Computed values

r2SCAN ΔSCF on r2SCAN+rVV10 geometries predicts that a surface N atom (bonded to 2 Si, and to Hf of the adsorbate; 0.3 Å below the adsorbate-free surface's top heavy atom; one of 3 alike) beside intact adsorbed HfCl4 on bare β-Si3N4(0001) (coverage 0.67 per nm²) (remark: its lab check passed, but had no case like this; the surface is metastable, as it has a lower form; partly dissociated, with a bond stretched by over 18%) has a core-level N 1s binding energy (from the vacuum level of the adsorbate-free surface, calibrated to one measured line) of 402.35 eV, a core-level N 1s binding-energy shift (relative to the substrate's own line) of -0.29 eV, an initial-state part of the N 1s shift (relative to the substrate's own line) of -0.04 eV and a final-state (screening) part of the N 1s shift (relative to the substrate's own line) of -0.25 eV. HSE06 ΔSCF on r2SCAN+rVV10 geometries predicts that an N atom (in C2H7NSi; bonded to 2 C and Si; accepting an H bond from O) of the adsorbed product of the step O-SiH(NMe2)2* + H → O-SiH(NMe2)* + HNMe2 (earlier: SiH(NMe2)3 binds at O-H and loses NMe2 as HNMe2) on α-cristobalite SiO2(101) with 4.9 single silanols per nm² (coverage 0.61 per nm²) (remark: its lab check passed, but had no case like this; the product may have lower forms) has a core-level N 1s binding energy (from the vacuum level of the adsorbate-free surface, calibrated to one measured line) of 404.84 eV. r2SCAN ΔSCF on r2SCAN+rVV10 geometries gives an N atom (in C6H18HfN3; bonded to 2 C and Hf, and to Hf of the surface; one of 2 alike) of the adsorbed product of the step O-H* + HfCp(NMe2)3 → O-Hf(NMe2)3* + CpH on hydroxylated monoclinic HfO2(-111), with 2.3 terminal OH and 2.3 bridging OH per nm² (coverage 0.76 per nm²) (remark: its lab check passed, but had no case like this; the product may have lower forms) a core-level N 1s binding energy (from the vacuum level of the adsorbate-free surface, calibrated to one measured line) of 403.09 eV.